Al1 Sb2 Sc1 (P63mc) by SCAN (remark: doubtful: the gap is so narrow that the bands may be crossed or inverted) -> calculated E_g 0.09 eV
Ni1 Rh1 Y2 (Pmma), periodic 1/1 multilayer by r²SCAN -> calculated E_g 0.00 eV
La1 Sc2 Si1 (Cmcm) by HISS -> calculated E_g 0.00 eV
Ge1 O4 Zr1 (I41/a) by DD-RSH-CAM -> calculated E_g 6.99 eV
Pd3 Se1 (Cmcm) by HSE -> calculated E_g 0.00 eV
Fe3C (P6322) by r²SCAN -> calculated E_g 0.00 eV [expt.: Fe3C (Pnma): band gap 0 eV (a metal, no gap)]
As4 Be1 Hg1 Si2 (I-4) by HSE -> calculated E_g 1.72 eV
CoNiGa2 (P4/mmm), 4 + 4 superlattice by HSE -> calculated E_g 0.00 eV
Cu5 Rh1 Ta2 (Amm2) by HSE03 -> calculated E_g 0.00 eV
Ba1 Co1 Ge1 Sr1 (Pm), periodic 2/2 multilayer by GGA-PBEsol -> calculated E_g 0.00 eV
ordered TaZrInAl0.5Ga0.5 (P4mm), periodic 2/2 multilayer by HSE -> calculated E_g 0.00 eV
ordered ZrVGe0.5Si0.5 (P4mm) by PBEsol+DMFT -> calculated E_g 0.00 eV
Rb2CaMgSb2 (P-4m2) by HSE -> calculated E_g 1.77 eV
ZrTaNbMoS8 (Cm), 1 + 1 superlattice by r²SCAN+D3(BJ) -> calculated E_g 0.00 eV
S1 Ta1 Te3 Zr1 (P3m1) by HSE06+D3(BJ) -> calculated E_g 0.00 eV
HfTiS4 (P-3m1), 4 + 4 superlattice by TM -> calculated E_g 0.26 eV
Pb2 Rh1 (Cmce) by r²SCAN -> calculated E_g 0.00 eV [expt.: Pb2 Rh1 (C16, I4/mcm): band gap 0 eV (a metal, no gap)]
AuRhS2 (P2/c) by r²SCAN -> calculated E_g 0.33 eV
ordered TlAgSe0.5S0.5 (P21/m), periodic 2/2 multilayer by HSE -> calculated E_g 1.15 eV
Ti2Ta2Ru2Co3Ni3 (R3m), 2 + 2 superlattice by GGA-PBEsol -> calculated E_g 0.00 eV
In1 Sc3 Se6 (R3) by HSE -> calculated E_g 1.75 eV
Ba1 Si2 (P6/mmm) by GGA-PBEsol -> calculated E_g 0.00 eV [expt.: Ba1 Si2 (Pnma): band gap 1.3 eV]
ordered HfFeIrAl0.5Ga0.5 (P-4m2), periodic 2/2 multilayer by v2-sregTM -> calculated E_g 0.22 eV
Au1 Pd1 Sn8 (C222), periodic 1/1 multilayer by vdW-DF-cx -> calculated E_g 0.00 eV
Ge1 Si1 Y1 (P2/c), periodic 2/2 multilayer by r²SCAN -> calculated E_g 0.00 eV
Ag1 Sb1 Se1 (Pnma) by HSE -> calculated E_g 0.61 eV
Rb2Cu2SSe (Amm2) by PBE0 -> calculated E_g 3.45 eV
ordered Ba0.5Sr0.5O4 (P2/m), periodic 1/1 multilayer by SCAN+rVV10 -> calculated E_g 0.00 eV
chalcopyrite CuGaSe2 (I-42d) by HSE -> calculated E_g 1.38 eV [expt.: band gap 1.68 eV (chalcopyrite)]
As2 Ga3 In1 N1 P1 (Pmm2), periodic 1/1 multilayer by r²SCAN (remark: doubtful: the gap is so narrow that the bands may be crossed or inverted) -> calculated E_g 0.14 eV
NpGa2 (P6/mmm) by r²SCAN-L -> calculated E_g 0.00 eV
Al2 Cu1 Li1 S2 Se2 (P-4), periodic 2/2 multilayer by HSE -> calculated E_g 3.43 eV